Simulation summary

V_O+N near the SiO2/4H-SiC polar-face interfaces, 0.7 Å into the amorphous SiO2 from interface 2, the C face, (000-1), of 4H-SiC against SiO2 | DFT-r2SCAN (remark: one site in one model; shallow levels aren't counted) | stable charge state in the p-type limit (E_F at the top of the 4H-SiC valence band) 1 e | q at E_F = E_CBM (4H-SiC) -1 e